formula, system, theory, remark, quadrupole coupling C_Q of ¹⁷O [MHz], field-gradient asymmetry η
amorphous-phase InGaZnO4, "O atom (bonded to 1 In, 2 Ga and 1 Zn; 3.75 Å from the defect) at an O vacancy (charge 0; the missing O was bonded to 1 In, 1 Ga and 1 Zn; nearest metals In at 1.4 Å, Ga at 1.6 Å, Zn at 2.3 Å, Zn at 2.8 Å and Zn at 3.0 Å)", r2SCAN, such values missed their lab check; a learned potential made the glass, -3.32, 0.55